At the HSE06+D3(BJ) level, C₄H₉NO₂Se [#2] (at 1.5 GPa) shows a calculated minimum vertical band gap of 5.255 eV.
According to GW (G0W0@r2SCAN), CS2 [P42/mnm] (at 6 GPa) has a calculated minimum vertical band gap of 3.956 eV.
According to DFT-LDA, CdGeO₃ [#167] (at 5 GPa) has a calculated minimum vertical band gap of 1.360 eV.
According to r2SCAN+D3(BJ), C₁₀H₆S₂ [#2] has a calculated minimum vertical band gap of 2.612 eV.
According to DD-r2SCANH, C₆H₄BCl₃N₂Se [#12] has a calculated minimum vertical band gap of 3.658 eV.
According to hybrid DFT (HSE06), Sr4Bi2S [I4/mmm] has a calculated minimum vertical band gap of 0.846 eV and a directional harmonic mean hole mass ⟨1/mh*⟩⁻¹ of 0.208 m_e.
At the PBE0 level, Ag4Zn2Si2SeSTe6 [P1] (on the lattice of Ag4Cd2Si2SeSTe6) (remark: doubtful) shows a calculated minimum vertical band gap of 1.319 eV.
At the PBEsol+D3(BJ) level, AlGaS₂Se [#36] (-1.6% biaxial strain in the (010) plane) shows a calculated minimum vertical band gap of 2.453 eV.
According to B3LYP, GeSi₅ [#156] (-2.4% uniaxial strain along [11-20]) has a calculated minimum vertical band gap of 2.020 eV.
At the DSH level, CaSbO₃ [#12] (on the lattice of SrSbO3) shows a calculated minimum vertical band gap of 3.499 eV.
According to evGW@r2SCAN, RbLiWO₄ [#173] has a calculated minimum vertical band gap of 7.731 eV.
At the HSE06+D3 level, C4H8N2O2Se [P-1] shows a calculated minimum vertical band gap of 3.512 eV and a directional harmonic mean hole mass ⟨1/mh*⟩⁻¹ of 3.868 m_e.
At the hybrid DFT (HSE06) level, ordered InAs₀.₇₅Sb₀.₂₅ [#115] shows a calculated minimum vertical band gap of 0.222 eV.
According to DFT (r2SCAN), AgAlHBr3 [P1] has a calculated minimum vertical band gap of 4.503 eV.
According to hybrid DFT (HSE06), AlSiO₃ [#162] (+1% biaxial strain in the (0001) plane) has a calculated minimum vertical band gap of 6.980 eV, a directional harmonic mean hole mass ⟨1/mh*⟩⁻¹ of 0.791 m_e, a strain energy per atom of 2.732 meV/atom and a mean in-plane stress σ∥ (positive = tensile) of 4.287 GPa.
At the r2SCAN0 level, ordered CsZnAs₀.₅P₀.₅ [#187] shows a calculated minimum vertical band gap of 1.988 eV and a median photon energy of the optical transitions of 5.361 eV.